Simulation summary

DFT (r2SCAN) predicts that the antiphase boundary with (110) as its boundary plane in aluminium arsenide (F-43m) (after in-plane rigid-body translation from the ideal configuration) has an expansion normal to the fault of 0.10 Å.
PBEsol ΔSCF on r²SCAN+rVV10 geometries predicts that a Cl atom (bonded to Zr; accepting an H bond from O; one of 4 alike) of intact adsorbed ZrCl4 on low-cristobalite SiO2 (101) facet carrying trimethylsilyloxy groups at 2.4/nm² and OH at 2.4/nm² (coverage = 0.61/nm2) (remark: its lab check passed, but had no case like this; one of several forms of this termination) has a core-level Cl 2p3/2 binding energy (from the vacuum level of the adsorbate-free surface, calibrated to one measured line) of 204.02 eV.
optB88-vdW//rev-vdW-DF2 gives the CH3C(C)CCH3* ⟶ CH3C(C)CCH2* + H* dissociation on the mixed Ru/Si-terminated (110) facet of RuSi (CsCl type) (remark: the same calculation in rev-vdW-DF2 missed its lab check) an activation barrier from the adsorbed reactant of 0.87 eV.
r²SCAN+rVV10 gives MgCp2 adsorbed on Ir(111), with a quarter layer of O in fcc hollows (2×2) (0.98 intact molecules per nm²) (remark: partly dissociated, with a bond stretched by over 18%) a deformation energy of the surface of 0.47 eV, a deformation energy of the adsorbate of 3.44 eV, an interaction energy of the deformed adsorbate and surface of -6.23 eV and a nonlocal dispersion term of the adsorption energy of -1.03 eV.
DFT (r2SCAN) predicts that Si on Ti's site in amorphous Ti47N33O20 (mean over sites) (remark: not checked against measurements; a learned potential made the glass; sites were chosen for an easy hop of the host's atom) has a barrier to hop into a neighbouring Ti vacancy of 0.74 eV.
scalar-relativistic r²SCAN predicts that a free pair of neutral aluminum and thallium atoms (lowest-lying state found, unrestricted orbitals) has an expectation value of S² (2 Å apart) of 2.04, an expectation value of S² (2.2 Å apart) of 2.03 and an expectation value of S² (2.4 Å apart) of 2.02.
LAK on r²SCAN geometries gives an O atom (bonded to 1 Ga and 2 Zn; 2.66 Å from the defect) at an O vacancy (charge +2; the missing O was bonded to 1 In and 3 Zn; nearest metals In at 2.0 Å, Zn at 2.0 Å, Zn at 2.3 Å, Zn at 3.1 Å and Zn at 3.2 Å) in low-density amorphous structure of InGaZnO4 at 4.75 grams per cubic centimetre (remark: such values missed their lab check; a learned potential made the glass) a quadrupole coupling C_Q of ¹⁷O of 5.36 MHz.
ωB97M-V//ωB97X-D3(BJ) predicts that the gas-phase dissociative electron attachment e⁻ + RuH(CO)2 → RuH(CO)⁻ + CO (remark: not checked against measurements; a ground state's spin is unsure) has a thermochemical threshold energy at 0 K of 0.53 eV.
harmonic transition-state theory on optB88-vdW//rev-vdW-DF2 gives splitting of SiH3OC(CH3)(CHC(CH3)(O))* on Rh(211) into co-product adsorbates acetylacetonate (acac*) and SiH3* (acac: acetylacetonate) (remark: the same calculation in rev-vdW-DF2 missed its lab check on barriers; the path may rise further; it probably has a faster way to split; only an estimate, as no saddle converged; further bonds break past the saddle) a log10 of the reaction probability per collision from the gas (300 °C) of 0.0.
LAK ΔSCF on r²SCAN geometries gives a Ga atom (neighbours O at 1.86, 1.89 and 1.89 Å; H at 1.53 Å; nearest metal In at 3.00 Å; 1.53 Å from the defect) at an O vacancy holding two H (charge 0; as two H on metals; the missing O was bonded to 1 In and 2 Ga; nearest metals Ga at 1.8 Å, In at 2.2 Å, Ga at 2.5 Å, Ga at 2.9 Å and Ga at 3.5 Å) in a-InGaO (In:Ga = 3:1) (remark: not checked against measurements; a learned potential made the glass) a core-level Ga 2p binding-energy shift (relative to its element's mean in the defect-free film) of -0.73 eV.
scalar-relativistic Hartree-Fock predicts that a free pair of neutral indium and iridium atoms (CM-frame energies, classical scattering off the repulsive wall of the lowest electronic state found) (remark: not checked against measurements) has a momentum-transfer cross section (at 100 eV) of 5.67 Å², a momentum-transfer cross section (at 300 eV) of 3.67 Å², a momentum-transfer cross section (at 1000 eV) of 2.11 Å² and a momentum-transfer cross section (at 3000 eV) of 1.19 Å².
RPBE ΔSCF on r²SCAN+rVV10 geometries predicts that an N atom (bonded to 2 H and 2 C) of intact adsorbed HNMe2 on fully oxygen-covered TiN(111), with the O adatoms extending the N sublattice and a third of them carrying H (coverage = 1.08/nm2) (remark: its lab check passed, but had no case like this; an idealized termination; at best metastable, as a reacted form is lower; the hole is probably overscreened in this small cell) has a core-level N 1s binding energy (from the Fermi level, calibrated to one measured line) of 401.64 eV and a core-level N 1s binding-energy shift (relative to the substrate's own line) of 4.42 eV.
transition-state theory on rev-vdW-DF2 on r²SCAN+rVV10 geometries predicts that a single O2 molecule on a free-standing nanoporous h-BN monolayer (one N and its three nearest neighbours removed, 6 pore-edge atoms substituted by O) (remark: not checked against measurements; rough, by a factor of ten or more; no tunnelling) has a log10 of the rate of crossing the barrier through the sheet in s⁻¹ (per opening, from the gas at 1 bar, 25 °C) of -5.4 and a log10 of the rate of crossing the barrier through the sheet in s⁻¹ (per opening, from the gas at 1 bar, 400 °C) of 0.3.
ωB97M-V//ωB97X-D3(BJ) gives the gas-phase dissociative ionization e⁻ + Rh(CO)(PMe3) → Rh(CO)⁺ + PMe3 + 2 e⁻ (remark: not checked against measurements) a thermochemical threshold energy at 0 K of 9.39 eV.
DFT (r2SCAN) gives Be on Hf's site in monoclinic HfO2 (P21/c) (net spin 0 μB at charge 0 and 1 μB at charge -1, in a metastable form at charge -1) (remark: it has rearranged away from the named sites; the same atoms are lower as another defect; one charge is never the lowest (negative U); such values missed their lab check) a relaxation energy (charge -1, from the geometry of charge 0) of 3.79 eV.
HSE06//r²SCAN+rVV10 predicts that the removal of one surface atom as SiF(g) on silicon (111), monolayer chlorine-terminated (one Cl per top Si atom), after 7.8 Cl per nm² are replaced by fluorine (1.15 nm² slab cell) (remark: not checked against measurements; an upper bound) has a removal energy (at the easiest site found, with any ligands taken from the surface) of 6.03 eV.
harmonic transition-state theory on RPBE//rev-vdW-DF2 gives the reaction MoI* → Mo* + I* on Mo(321) a log10 of the forward rate constant in s⁻¹ (200 °C) of 10.1, a log10 of the forward rate constant in s⁻¹ (300 °C) of 10.5, a log10 of the forward rate constant in s⁻¹ (400 °C) of 10.7 and a log10 of the backward rate constant in s⁻¹ (300 °C, per site at unit coverages) of 11.5.
DFT-LDA predicts that wurtzite AlN alloyed with Ti at 8.33% of the metal sites and C at 8.33% of the non-metal sites (fully relaxed, single Al44Ti4C4N44 SQS) (remark: the same calculation in HSE06 missed its lab check) has a calculated band gap (counting any defect levels) of 2.7 eV.
ωB97M-V//ωB97X-D3(BJ) gives gaseous NiOBr (name: bromooxonickel) (remark: not checked against measurements) an adiabatic ionization energy (the cation is rearranged) of 9.81 eV, a vertical electron affinity of 3.38 eV, an adiabatic electron affinity of 3.37 eV and an anion vertical detachment energy of 3.44 eV.
DD-PBE0 on r²SCAN geometries gives calcium interstitial in amorphous Si4O5N2 (most stable site in each amorphous cell, cell-averaged) (remark: not checked against measurements; a learned potential made the glass) a transition level above valence band (+2/0) of 3.89 eV.
B2GP-PLYP-D3(BJ)//ωB97X-D3(BJ) predicts that the gas-phase dissociative electron attachment e⁻ + WO2Br → WO2⁻ + Br (remark: not checked against measurements; includes a large, rough spin-orbit shift; spin-contaminated) has a thermochemical threshold energy at 0 K of 2.34 eV.
r²SCAN ΔSCF on r²SCAN+rVV10 geometries predicts that the clean (110) surface of IrO2 (remark: its lab check passed, but had no case like this; the thin slab distorts; its calibration, in a metal, may not carry over) has a core-level Ir 4f7/2 binding energy (interior line, in the bulk, from the Fermi level, calibrated to one measured line) of 61.88 eV.
ωB97M(2)//PBE0-D3(BJ) gives the gas-phase reaction SiH(NMe2)3 + HF → SiHF(NMe2)2 + HNMe2 (remark: not checked against measurements) a reaction enthalpy at 298 K of -88.3 kJ/mol.
r²SCAN + T-matrix and Boltzmann transport predicts that a substitutional Ni impurity at the Mg site (NiMg) in rock salt magnesium monoxide (q = +2, defect density 1×10²⁰ cm⁻³, without phonon-carrier scattering) (remark: this method missed its lab check on dopants that give free carriers; the defect's scattering is probably a little low) has a mean phonon-defect scattering rate (2 THz) of 0.26 ns⁻¹, a mean phonon-defect scattering rate (3 THz) of 1.5 ns⁻¹, a mean phonon-defect scattering rate (4 THz) of 6.8 ns⁻¹, a mean phonon-defect scattering rate (6 THz) of 89 ns⁻¹, a mean phonon-defect scattering rate (8 THz) of 100 ns⁻¹ and a mean phonon-defect scattering rate (12 THz) of 140 ns⁻¹.